DFT results

1. Bi₃Br₇Se (#156): r2SCAN+rVV10 energy above hull 6 meV/atom, cohesive energy 2.64 eV/atom, density 5.64 g/cm³, formation energy with spin-orbit coupling -0.665 eV/atom